Simulation summary

At the r²SCAN level, NiAs-type nickel bismuthide (#194) shows an average second-order on-site IFC of Ni atoms of 79 N/m and an average second-order on-site IFC of Bi atoms of 108 N/m.

According to r²SCAN+rVV10, Pb2As3O6Cl (Pnma) has an average second-order on-site IFC of Pb atoms of 100 N/m, an average second-order on-site IFC of As atoms of 378 N/m, an average second-order on-site IFC of O atoms of 207 N/m and an average second-order on-site IFC of Cl atoms of 31 N/m.

According to r²SCAN+rVV10, C7H7NO6Zn (C2/c) has an average second-order on-site IFC of N atoms of 626 N/m, an average second-order on-site IFC of H atoms of 246 N/m, an average second-order on-site IFC of Zn atoms of 143 N/m, an average second-order on-site IFC of C atoms of 822 N/m and an average second-order on-site IFC of O atoms of 466 N/m.

According to r²SCAN+rVV10, Bi2Ag3K2Cs (#166) has an average second-order on-site IFC of Cs atoms of 23 N/m, an average second-order on-site IFC of K atoms of 25 N/m, an average second-order on-site IFC of Ag atoms of 55 N/m and an average second-order on-site IFC of Bi atoms of 90 N/m.

According to r²SCAN, GaBiCaB2O7 (#35) has an average second-order on-site IFC of Ca atoms of 132 N/m, an average second-order on-site IFC of Bi atoms of 184 N/m, an average second-order on-site IFC of Ga atoms of 391 N/m, an average second-order on-site IFC of B atoms of 437 N/m and an average second-order on-site IFC of O atoms of 287 N/m.

At the r²SCAN level, Ba3YIr2O9 (P63/mmc) shows an average second-order on-site IFC of Ba atoms of 69 N/m, an average second-order on-site IFC of Y atoms of 249 N/m, an average second-order on-site IFC of Ir atoms of 711 N/m and an average second-order on-site IFC of O atoms of 174 N/m.

At the r²SCAN+rVV10 level, potassium trichlorocuprate(I) (#62) shows an average second-order on-site IFC of K atoms of 37 N/m, an average second-order on-site IFC of Cu atoms of 45 N/m and an average second-order on-site IFC of Cl atoms of 56 N/m.

At the r²SCAN+rVV10 level, C6H4CuN5 (#2) shows an average second-order on-site IFC of Cu atoms of 94 N/m, an average second-order on-site IFC of C atoms of 803 N/m, an average second-order on-site IFC of N atoms of 588 N/m and an average second-order on-site IFC of H atoms of 230 N/m.

According to r²SCAN, Al3Mn2 (#213) has an average second-order on-site IFC of Mn atoms of 140 N/m and an average second-order on-site IFC of Al atoms of 118 N/m.

According to r²SCAN+rVV10, Sr5As4 (#64) has an average second-order on-site IFC of Sr atoms of 69 N/m and an average second-order on-site IFC of As atoms of 80 N/m.

According to r²SCAN, Ag2LaSi2 (#139) has an average second-order on-site IFC of La atoms of 102 N/m, an average second-order on-site IFC of Ag atoms of 74 N/m and an average second-order on-site IFC of Si atoms of 127 N/m.

According to r²SCAN, MoIn2Ba3O9 (#71) has an average second-order on-site IFC of Ba atoms of 91 N/m, an average second-order on-site IFC of In atoms of 288 N/m, an average second-order on-site IFC of Mo atoms of 533 N/m and an average second-order on-site IFC of O atoms of 166 N/m.